In3P2As [P3m1, No. 156], (11-20)-oriented surface, 6.3 Å film by GLLB-SC -> calculated E_g (direct) 1.839 eV